First-principles data

crystal & symmetry & system & functional & remark & result \\
\hline
Li4RhH4 & I4/m & (001) surface & r2SCAN & - & surface energy σ 0.7 J/m^2 \\
intermetallic Ca$_3$Pd$_{15}$Bi$_2$ & P$\bar{6}$m2 & - & r2SCAN & - & calculated band gap 0.0 eV \\
LiTlMg$_2$Zn$_4$S$_8$ & P$\bar{4}$ & - & r2SCAN+rVV10 & - & K$_0$ 64 GPa \\
Sc18Zr6TaAl15C32 & Cm & - & r2SCAN & - & formation enthalpy -0.6 eV per atom \\
(100) actinium sesquioxide surface & P2$_1$/m & - & r2SCAN+rVV10 & - & surface energy σ 1.0 J/m^2 \\
Hg$_4$BeSe$_5$ (mercury beryllium selenide) & I$\bar{4}$ & (110) face & r2SCAN & - & surface energy σ 0.3 J/m^2 \\
Be$_2$SnSiP$_4$ & I$\bar{4}$ & H$_\text{i}$ & r2SCAN & may include the filling of a band & E$_{bind}$ (single H interstitial) -1.75 eV \\
Cd$_3$BeTe$_4$ (cadmium beryllium telluride) & P$\bar{4}$3m & Ag$_\text{i}$ & r2SCAN+rVV10 & may include the filling of a band & E$_{bind}$ (single Ag interstitial) -2.08 eV \\